First-principles data

triclinic Hg2Ge2PAs3 (space group P1, #1) / DFT-r2SCAN / energy relative to the C2 order with 50% unlike pairs 1.353 meV/atom